Calculated properties

P63/mmc Mo2GaC(10-10) on Fm-3m Cu(110), fit 4 by r2SCAN+rVV10 -> work of separation 2.10 J/m2, shortest interatomic distance across the interface 2.13 Å, junction contact potential -0.298 eV